| compound | space group | system | functional | remark | result | expt. |
|---|---|---|---|---|---|---|
| Fr2Cs6Te3Se | Fmm2 | - | DFT-PBEsol | - | V/N 54.8 Å^3/atom | - |
| SnPbSeTe | C2 | - | WC | - | V/N 30.5 Å^3/atom | - |
| CoIr3Ge4 | Pm | - | hybrid DFT (HSE06) | doubtful: it relaxed to a cell whose proportions differ from the given one's by over 8% | calculated electronic band gap 0.00 eV | - |
| TiNbSiGe | Pmm2 | - | hybrid DFT (HSE06) | doubtful | formation energy per atom -0.43 eV atom⁻¹ | - |
| Mg4ZnSe5 | I-4m2 | - | DFT (r2SCAN) | - | V/N 25.5 Å^3/atom | - |
| SnZrGe2O7 | C2 | - | DFT-PBEsol | - | V/N 13.7 Å^3/atom | - |
| CrB3 | R-3m | - | DFT (r2SCAN) | - | modulus of rigidity (Hill average) 202.2 GPa; Hill-averaged Young's modulus 485.1 GPa; elastic stiffness constant C11 608.1 GPa; elastic stiffness constant C12 159.4 GPa; elastic stiffness constant C13 159.6 GPa; elastic stiffness constant C33 336.7 GPa | - |
| Bi3GaO | Pm-3m | - | hybrid DFT (HSE06) | - | V/N 24.2 Å^3/atom | - |
| NaBeBi | P63/mmc | - | hybrid DFT (HSE06) | - | V/N 24.7 Å^3/atom | - |
| Ru3P2 | P-3m1 | - | MACE-MPA-0 (machine-learned potential) | - | lowest optical-branch frequency at the BZ center (negative for an imaginary mode) 134.4 cm⁻¹ | - |
| CaRu2P2 | I4/mmm | - | DFT (r2SCAN) | - | lowest optical-branch frequency at the BZ center (negative for an imaginary mode) 158.7 cm⁻¹ | - |
| NaRb2TlCl6 | R-3 | - | DFT (r2SCAN) | doubtful | hole effective mass (harmonic mean over directions) 2.268 m0 | - |
| YAgSe2 | C2/m | +0.5% biaxial strain in the (010) plane | hybrid DFT (HSE06) | - | calculated electronic band gap 2.64 eV | - |
| In5PAs4 | I-4m2 | -1.2% biaxial strain in the (001) plane | DFT (r2SCAN) | - | lattice constant a 4.243 angstrom; length of lattice vector c 30.68 angstrom; density 5.441 g/cm^3; average nearest-neighbor distance 2.612 angstrom; minimum distance from In to its nearest neighbors 2.573 angstrom; largest In–ligand distance in the first coordination shell 2.630 angstrom | - |
| TiMo2 | Fd-3m | - | DFT (LDA) | - | DOS within ~0.4 eV of EF 0.693 states/eV per atom | - |
| A15 Mo3Ge | Pm-3n | - | PET-OMat-S (machine-learned potential) | - | formation energy per atom -0.16 eV atom⁻¹ | formation enthalpy -21 kJ/mol |
| Ag2SnCl6 | R-3 | - | PET-MAD-S 1.6 (machine-learned potential) | without LO-TO splitting | maximum zone-center phonon frequency (no LO-TO splitting) 292 cm⁻¹ | - |
| Zr2VN3 | C2/m | - | LDA+SOC | - | calculated electronic band gap 0.00 eV | - |
| CsScSSe | R3m | - | hybrid DFT (HSE06) | - | calculated smallest valence-to-conduction band gap at the same k-point 2.966 eV | - |
| TiMnIr8 | P4/m | - | DFT (r2SCAN) | - | V/N 14.2 Å^3/atom | - |
| Ti3Mn3Ir2RhSn3 | Imm2 | - | DFT (r2SCAN) | - | average distance d_avg from Ir to the 8 nearest atoms 2.681 angstrom | - |
| bismuth telluride (Bi2Te3) | C2/m | - | r2SCAN+D3(BJ) | - | energy relative to the R-3m phase 70.82 meV per atom | - |
| CsNbS2 | P-6m2 | - | DFT (r2SCAN) | - | formation energy per atom -1.28 eV atom⁻¹ | - |
| rhombohedral nickel trifluoride | R-3c | - | DFT-PBEsol | - | highest Gamma-point phonon wavenumber of the calculated cell 560.2 cm⁻¹; maximum atom-resolved spin moment 0.799 Bohr magnetons | - |